Calculated properties

| Compound | Space group | System | measured | Functional | Calculated smallest direct gap [eV] |
|---|---|---|---|---|---|
| PZT 50/50 | I4mm, #107 | - | - | PW91 | 2.522 |
| TeO3 | R-3c | at 15 GPa | - | HSE06@PBE | 3.117 |
| ordered Hf0.5Zr0.5S2 | P-3m1, #164 | +4.5% isotropic strain within the (0001) plane | - | r2SCAN+rVV10 | 1.512 |
| GaSbBr6 | - | sheet | - | PBEsol+D3(BJ) | 2.238 |
| ordered Sn0.5Si0.5O2 | P2, #3 | +2% isotropic strain within the (001) plane | - | HSE06@PBE | 4.429 |
| wurtzite GaN | P63mc | +1.5% uniaxial strain along [11-20] | unstrained GaN (hexagonal, P63mc): band gap = 3.4 eV | GW (G₀W₀@PBE) | 2.949 |
| Hf2ZrTiO8 | I-4, #82 | -2.4% isotropic strain within the (100) plane | - | HSE06 | 5.254 |
| rhombohedral Al4C3 | R-3m | - | - | PW91 | 2.026 |
| ordered Ge2.5Si0.5N4 | R-3m, #166 | +2.25% isotropic strain within the (11-20) plane | - | RPBE | 1.553 |
| germanium nitride | I-43d, #220 | external pressure of 4 GPa | - | PBE0@PBE | 4.349 |
| zinc silicon nitride | P3m1, #156 | uniaxially strained by +0.5% along [0001] | - | HSE06@PBE | 2.211 |
| Zn6TeS2Se3 | C2, #5 | - | - | PBE0@PBE | 3.105 |
| SrTiO3 | P4mm | - | SrTiO3 (cubic perovskite, Pm-3m): smallest direct gap = 3.75 eV | GW (G₀W₀@PBE) | 3.763 |
| CuZn2GaS4 | I-42m | +0.75% uniaxial strain along [001] | - | r2SCANh | 2.549 |
| ordered Sn0.25Ge0.75Se | Pm, #6 | - | - | HSE06 | 1.306 |
| ordered Ge1.5Si1.5N4 | R3, #146 | uniaxially strained by -0.5% along [0001] | - | HSE06@PBE | 4.439 |